- reaction [WO2(C2HO4)(C2H2O4)(OH)(H2O)](aq) ⇌ [WO2(C2HO4)(C2O4)(H2O)]⁻(aq) + H2O + H⁺(aq), ligand, in any protonation state: oxalate: LC-ωPBE-D3(BJ)/SMD//B3LYP-D4 with no outer waters and a literature proton hydration energy (remark: the same calculation in ωB97M-V/SMD missed its lab check; the method's mean absolute error on like measurements is 4.1 log units) ionisation constant pKa at 25 °C -9.0
- c-Si, C-Te pair (C(Si)–Te(Si)), charge +1, spin 1/2, about C3v symmetry, nucleus: Si with 4 Si at 2.34 to 2.41 Å, 3.76 Å from the atom with the most spin, mean of 6 alike: DD-PBE0 on HSE06 geometries (remark: sensitive to the k-mesh; the isotropic part lacks core polarization) ²⁹Si a_iso -7.96 MHz, ²⁹Si dipolar hyperfine coupling T (A∥ = a_iso + 2T) -1.13 MHz